We ran r2SCAN on Sr4PN3 in Cm (remark: doubtful: the cell and its end members may not have kept one structure) and found that its energy of mixing from SrN and SrP in the C2/m structure is 26.21 meV/atom.